{"formula": "Cu2Cd3Br8", "sg": "C2/m", "xc": "r2SCAN+rVV10", "mean net atomic charge of Cu from Bader analysis [e]": 0.51, "mean net atomic charge of Cd from Bader analysis [e]": 1.07, "mean net atomic charge of Br from Bader analysis [e]": -0.53}
{"formula": "Cs3PaSe4", "sg": "Cmmm", "xc": "r2SCAN+rVV10", "volume per atom [Å³ per atom]": 38.7}